1. polar orthorhombic (Pca21) Hf0.5Zr0.5O2 with Y on 6.25% of the cation sites and compensating vacancies on 1.56% of the O sites, clamped to the polar phase's (111) plane at 0% biaxial strain, in its own lowest orientation, one quasi-random Hf15Zr15Y2O63 cell: r²SCAN+rVV10 effective coordination number (ECN) of O 3.4, mean interatomic distance from O to its bonded neighbors 2.141 Å
2. In-Nb co-doped m-HfO$_{2}$ (P21/c), 12.5 cat% In and 12.5 cat% Nb, fully relaxed, single Hf$_{24}$In$_{4}$Nb$_{4}$O$_{64}$ SQS: r²SCAN+rVV10 effective coordination number (ECN) of O 3.4, mean interatomic distance from O to its bonded neighbors 2.118 Å
3. monoclinic (P21/c) ZrO$_{2}$ where Al and Gd occupy 6.25% and 6.25% of the cation sites and compensating vacancies occupy 3.12% of the O sites, fully relaxed, single Zr$_{28}$Al$_{2}$Gd$_{2}$O$_{62}$ SQS: r²SCAN+rVV10 effective coordination number (ECN) of O 3.3, mean interatomic distance from O to its bonded neighbors 2.121 Å
4. Hf$_{0.5}$Zr$_{0.5}$O$_{2}$ + 18.8 at.% Al (cation basis), orthorhombic Pbca, antipolar, with 4.69% of O sites empty to balance the dopant charge, fully relaxed, single Hf$_{13}$Zr$_{13}$Al$_{6}$O$_{61}$ SQS: r²SCAN+rVV10 effective coordination number (ECN) of O 3.1, mean interatomic distance from O to its bonded neighbors 2.070 Å
5. tetragonal P42/nmc Hf$_{0.5}$Zr$_{0.5}$O$_{2}$ with Ge substituting 6.25% of the cations, epitaxially strained to the (001) plane of the polar phase at 0% biaxial strain, in its own lowest-energy orientation, single Hf$_{15}$Zr$_{15}$Ge$_{2}$O$_{64}$ SQS: r²SCAN+rVV10 (remark: the tetragonal cell is distorted, and is tetragonal only on average) effective coordination number (ECN) of O 3.0, mean interatomic distance from O to its bonded neighbors 2.092 Å
6. polar orthorhombic (Pca21) ZrO$_{2}$ with La on 6.25% of the cation sites and Ta on 6.25% of the cation sites, (001) growth plane, +2% biaxial strain, disorder represented by a single quasi-random Zr$_{28}$La$_{2}$Ta$_{2}$O$_{64}$ supercell: r²SCAN+rVV10 effective coordination number (ECN) of O 3.2, mean interatomic distance from O to its bonded neighbors 2.151 Å
7. Hf$_{0.5}$Zr$_{0.5}$O$_{2}$ with the monoclinic P21/c structure, Zn acceptors on 3.12% of the cation sublattice, O-site vacancies (1.56%) providing charge compensation, epitaxially strained to the (111) plane of the polar phase at 0% biaxial strain, in its own lowest-energy orientation, single Zr$_{16}$Hf$_{15}$ZnO$_{63}$ SQS: r²SCAN+rVV10 (remark: the monoclinic phase is strongly distorted) effective coordination number (ECN) of O 3.2, mean interatomic distance from O to its bonded neighbors 2.123 Å
8. non-polar orthorhombic (Pbcn) Hf0.5Zr0.5O2 with Sn on 37.5% of the cation sites, stress-free, one quasi-random Sn12Hf10Zr10O64 cell: r²SCAN+rVV10 effective coordination number (ECN) of O 2.9, mean interatomic distance from O to its bonded neighbors 2.079 Å
9. antipolar Pbca-HfO$_{2}$ with 12.5% of the host cations replaced by lutetium and 12.5% by niobium, fully relaxed, single Hf$_{24}$Lu$_{4}$Nb$_{4}$O$_{64}$ SQS: r²SCAN+rVV10 effective coordination number (ECN) of O 3.4, mean interatomic distance from O to its bonded neighbors 2.126 Å
10. Y-Nb co-doped m-ZrO$_{2}$ (P21/c), 6.25 cat% Y and 6.25 cat% Nb, epitaxially strained to the (001) plane of the polar phase at 0% biaxial strain, in its own lowest-energy orientation, single Zr$_{28}$Y$_{2}$Nb$_{2}$O$_{64}$ SQS: r²SCAN+rVV10 effective coordination number (ECN) of O 3.4, mean interatomic distance from O to its bonded neighbors 2.138 Å
11. Hf$_{0.5}$Zr$_{0.5}$O$_{2}$ with the monoclinic P21/c structure, Sc acceptors on 6.25% of the cation sublattice, O-site vacancies (1.56%) providing charge compensation, epitaxially strained to the (001) plane of the polar phase at -1% biaxial strain, in its own lowest-energy orientation, single Hf$_{15}$Zr$_{15}$Sc$_{2}$O$_{63}$ SQS: r²SCAN+rVV10 effective coordination number (ECN) of O 3.4, mean interatomic distance from O to its bonded neighbors 2.121 Å
12. polar orthorhombic Hf$_{0.5}$Zr$_{0.5}$O$_{2}$ (space group 29) with cation-site Ca at 9.38% and compensating O vacancies on 4.69% of the O sublattice, fully relaxed, single Zr$_{15}$Hf$_{14}$Ca$_{3}$O$_{61}$ SQS: r²SCAN+rVV10 (remark: a more distorted form of the stress-free polar phase is lower) effective coordination number (ECN) of O 3.3, mean interatomic distance from O to its bonded neighbors 2.134 Å
13. antipolar orthorhombic (Pbca) Hf0.5Zr0.5O2 with Ga on 6.25% of the cation sites and compensating vacancies on 1.56% of the O sites, clamped to the polar phase's (111) plane at +2% biaxial strain, in its own lowest orientation, one quasi-random Hf15Zr15Ga2O63 cell: r²SCAN+rVV10 effective coordination number (ECN) of O 3.3, mean interatomic distance from O to its bonded neighbors 2.135 Å
14. Gd–Ce co-doped polar o-phase HfO$_{2}$ (Pca2_1) with Gd on 6.25% and Ce on 3.12% of cation sites, compensated by vacancies on 1.56% of O sites, fully relaxed, single Hf$_{29}$Gd$_{2}$CeO$_{63}$ SQS: r²SCAN+rVV10 effective coordination number (ECN) of O 3.4, mean interatomic distance from O to its bonded neighbors 2.138 Å
15. tetragonal (P42/nmc) phase of Hf$_{0.5}$Zr$_{0.5}$O$_{2}$ doped with Ba on 3.12% of cation sites, with 1.56% of the O sites vacant for charge compensation, epitaxially strained to the (111) plane of the polar phase at +3% biaxial strain, in its own lowest-energy orientation, single Zr$_{16}$Hf$_{15}$BaO$_{63}$ SQS: r²SCAN+rVV10 (remark: the tetragonal cell is distorted, and is tetragonal only on average) effective coordination number (ECN) of O 3.3, mean interatomic distance from O to its bonded neighbors 2.147 Å
16. P42/nmc HfO$_{2}$ containing 6.25 cation% Gd, 6.25 cation% Sc and compensating vacancies on 3.12% of O sites, fully relaxed, single Hf$_{28}$Gd$_{2}$Sc$_{2}$O$_{62}$ SQS: r²SCAN+rVV10 (remark: the tetragonal cell is distorted, and is tetragonal only on average) effective coordination number (ECN) of O 3.5, mean interatomic distance from O to its bonded neighbors 2.144 Å
17. Hf$_{0.5}$Zr$_{0.5}$O$_{2}$ + 6.25 at.% Al (cation basis), orthorhombic Pbca, antipolar, with 1.56% of O sites empty to balance the dopant charge, epitaxially strained to the (111) plane of the polar phase at +2% biaxial strain, in its own lowest-energy orientation, single Hf$_{15}$Zr$_{15}$Al$_{2}$O$_{63}$ SQS: r²SCAN+rVV10 effective coordination number (ECN) of O 3.3, mean interatomic distance from O to its bonded neighbors 2.127 Å
18. nonpolar Pbcn phase of HfO$_{2}$ with 12.5% of the cations replaced by Gd, 6.25% by Ti and 3.12% of the O atoms removed for charge neutrality, fully relaxed, single Hf$_{26}$Gd$_{4}$Ti$_{2}$O$_{62}$ SQS: r²SCAN+rVV10 effective coordination number (ECN) of O 2.8, mean interatomic distance from O to its bonded neighbors 2.074 Å
19. cerium-doped Hf$_{0.5}$Zr$_{0.5}$O$_{2}$, orthorhombic, space group Pbcn (No. 60), 6.25% cation-site doping, epitaxially strained to the (001) plane of the polar phase at -1% biaxial strain, in its own lowest-energy orientation, single Hf$_{15}$Zr$_{15}$Ce$_{2}$O$_{64}$ SQS: r²SCAN+rVV10 effective coordination number (ECN) of O 2.9, mean interatomic distance from O to its bonded neighbors 2.097 Å
20. (Sc,Ta)-codoped HfO$_{2}$ in the non-polar Pbcn phase, with Sc on 3.12% and Ta on 3.12% of cation sites, fully relaxed, single Hf$_{30}$ScTaO$_{64}$ SQS: r²SCAN+rVV10 effective coordination number (ECN) of O 2.9, mean interatomic distance from O to its bonded neighbors 2.077 Å
21. tetragonal (P42/nmc) phase of Hf$_{0.5}$Zr$_{0.5}$O$_{2}$ doped with Ba on 3.12% of cation sites, with 1.56% of the O sites vacant for charge compensation, fully relaxed, single Zr$_{16}$Hf$_{15}$BaO$_{63}$ SQS: r²SCAN+rVV10 (remark: the tetragonal cell is distorted, and is tetragonal only on average) effective coordination number (ECN) of O 3.4, mean interatomic distance from O to its bonded neighbors 2.149 Å
22. Hf$_{0.5}$Zr$_{0.5}$O$_{2}$ (Pca2₁) doped with Ti at 6.25% of the cation sublattice, (001) growth plane, +1% biaxial strain, disorder represented by a single quasi-random Hf$_{15}$Zr$_{15}$Ti$_{2}$O$_{64}$ supercell: r²SCAN+rVV10 effective coordination number (ECN) of O 3.3, mean interatomic distance from O to its bonded neighbors 2.129 Å
23. Li+In co-substituted ZnO in the zinc blende structure (cation site fractions: Li 8.33%, In 8.33%), fully relaxed, single Zn$_{40}$Li$_{4}$In$_{4}$O$_{48}$ SQS: r²SCAN+rVV10 effective coordination number (ECN) of O 4.0, mean interatomic distance from O to its bonded neighbors 1.975 Å
24. tetragonal (P42/nmc) Hf0.5Zr0.5O2 with Mg on 3.12% of the cation sites and compensating vacancies on 1.56% of the O sites, clamped to the polar phase's (001) plane at 0% biaxial strain, in its own lowest orientation, one quasi-random Zr16Hf15MgO63 cell: r²SCAN+rVV10 effective coordination number (ECN) of O 3.2, mean interatomic distance from O to its bonded neighbors 2.136 Å
25. Pbcn Hf$_{0.5}$Zr$_{0.5}$O$_{2}$ doped with Mo on 12.5% of cation sites, charge-compensated by vacancies on 6.25% of cation sites, fully relaxed, single Zr$_{14}$Hf$_{12}$Mo$_{4}$O$_{64}$ SQS: r²SCAN+rVV10 effective coordination number (ECN) of O 2.7, mean interatomic distance from O to its bonded neighbors 2.052 Å
26. Ga-Ta co-doped m-ZrO$_{2}$ (P21/c), 6.25 cat% Ga and 6.25 cat% Ta, fully relaxed, single Zr$_{28}$Ga$_{2}$Ta$_{2}$O$_{64}$ SQS: r²SCAN+rVV10 effective coordination number (ECN) of O 3.3, mean interatomic distance from O to its bonded neighbors 2.122 Å
27. Gd-Ta co-doped m-HfO$_{2}$ (P21/c), 6.25 cat% Gd and 6.25 cat% Ta, fully relaxed, single Hf$_{28}$Gd$_{2}$Ta$_{2}$O$_{64}$ SQS: r²SCAN+rVV10 effective coordination number (ECN) of O 3.4, mean interatomic distance from O to its bonded neighbors 2.127 Å
28. Al–Ge co-doped polar o-phase ZrO$_{2}$ (Pca2_1) with Al on 12.5% and Ge on 6.25% of cation sites, compensated by vacancies on 3.12% of O sites, fully relaxed, single Zr$_{26}$Al$_{4}$Ge$_{2}$O$_{62}$ SQS: r²SCAN+rVV10 (remark: the polar phase is strongly distorted) effective coordination number (ECN) of O 2.9, mean interatomic distance from O to its bonded neighbors 2.059 Å
29. rock salt Al$_{0.67}$Sc$_{0.33}$N whose anion sites are 6.25% O and whose cation sites are 2.08% vacant, the vacancies compensating the O, fully relaxed, single Al$_{31}$Sc$_{16}$N$_{45}$O$_{3}$ SQS: r²SCAN+rVV10 effective coordination number (ECN) of O 4.5, mean interatomic distance from O to its bonded neighbors 2.054 Å
30. (La,Nb)-codoped HfO$_{2}$ in the non-polar Pbcn phase, with La on 3.12% and Nb on 3.12% of cation sites, fully relaxed, single Hf$_{30}$LaNbO$_{64}$ SQS: r²SCAN+rVV10 effective coordination number (ECN) of O 2.9, mean interatomic distance from O to its bonded neighbors 2.080 Å
31. Hf$_{0.5}$Zr$_{0.5}$O$_{2}$ with the monoclinic P21/c structure, Sc acceptors on 12.5% of the cation sublattice, O-site vacancies (3.12%) providing charge compensation, fully relaxed, single Hf$_{14}$Zr$_{14}$Sc$_{4}$O$_{62}$ SQS: r²SCAN+rVV10 effective coordination number (ECN) of O 3.4, mean interatomic distance from O to its bonded neighbors 2.127 Å
32. Si-doped antipolar orthorhombic Pbca Hf$_{0.5}$Zr$_{0.5}$O$_{2}$ with 6.25% of the cation sites occupied by Si, epitaxially strained to the (111) plane of the polar phase at -1% biaxial strain, in its own lowest-energy orientation, single Hf$_{15}$Zr$_{15}$Si$_{2}$O$_{64}$ SQS: r²SCAN+rVV10 effective coordination number (ECN) of O 3.2, mean interatomic distance from O to its bonded neighbors 2.090 Å